Calculated properties

tetragonal barium strontium zirconium oxide BaSrZr2O6 in P4/mmm, no. 123 by DFT-PBEsol → energy relative to the I-42m structure 16.49 meV/atom
cubic sodium lanthanum zirconium oxide NaLaZr2O6 in Fm-3m, no. 225 by DFT-PBE → energy relative to the I-42m structure 105.9 meV/atom